Computed values

Crystal, Symmetry, Method, Density [g/cm³], Mean distance to the nearest neighbour [Å], Lattice constant a [Å], Lattice constant c [Å], Mean distance from the Te site to its 3 nearest neighbours [Å]
VSnTe4, P-3m1, PBE+D3(BJ), 6.857, 2.829, 3.957, 12.14, 2.829